According to r2SCAN+rVV10, Ag30Cu4Te3I32 (space group P2) (remark: the magnetic order is undecided) has a net moment of 0.00 μB/atom. At the r²SCAN level, Sc3Ti3N5 (space group P21/m) shows a net moment of 0.00 μB/atom. At the r²SCAN level, NaY3GeS3 (space group I4132, #214) shows a net moment of 0.00 μB/atom. At the r²SCAN level, PdSe (space group P42/m) shows a net moment of 0.00 μB/atom. At the r2SCAN+rVV10 level, Cd3Si2Se6 (space group P-31c, #163) shows a net moment of 0.00 μB/atom. At the r2SCAN+rVV10 level, NaAlSi2N4 (space group Pc, #7) shows a net moment of 0.00 μB/atom. According to r²SCAN, Sc2Zr3N6 (space group C2/m, #12) has a net moment of 0.00 μB/atom. At the r²SCAN level, Ni2Ge2Se3S (space group Fmm2, #42) shows a net moment of 0.00 μB/atom. According to r²SCAN, Ti4Al2Bi (space group I4/mmm, #139) has a net moment of 0.00 μB/atom. At the r²SCAN level, RaPd5 (space group Pnma, #62) shows a net moment of 0.00 μB/atom. According to r²SCAN, BaCa7Mn15BeP16 (space group Cm, #8) (remark: the magnetic order is undecided) has a net moment of 0.12 μB/atom. According to r²SCAN, BaSrRu2Rh2As4 (space group P-4m2) has a net moment of 0.00 μB/atom.